Simulation summary

According to HSE06, O vacancy near the amorphous Al$_2$O$_3$/amorphous InGaZnO$_4$ interface (site in the amorphous Al$_2$O$_3$ film, 2.0 Å off interface 1, bonds to 2 aluminum and 1 indium) (remark: one site in one model; one charge is only metastable; a lower structure may be missing; this method missed its lab check) has a (+2/+1) charge transition level above the VBM of amorphous InGaZnO$_4$ of 3.46 eV, a depth of the (+2/+1) defect level below the conduction band edge of amorphous InGaZnO$_4$ of -0.84 eV, a (+2/+1) charge transition level above the VBM of amorphous Al$_2$O$_3$ of 3.15 eV, a depth of the (+2/+1) defect level below the conduction band edge of amorphous Al$_2$O$_3$ of 2.29 eV, a (+2/0) charge transition level above the VBM of amorphous InGaZnO$_4$ of 2.92 eV and a depth of the (+2/0) defect level below the conduction band edge of amorphous InGaZnO$_4$ of -0.29 eV.

At the TASK level, an O vacancy with added 2 H near the interface of amorphous SiO2 on amorphous InGaZnO4 (model 2) (0.5 Å into the amorphous InGaZnO4 from interface 1) (remark: one site in one model; the glass itself may hold the carrier; includes a wider rearrangement of the stack; the same calculation in HSE06 missed its lab check) shows a (+2/0) charge transition level above the VBM of amorphous InGaZnO$_4$ of 2.11 eV.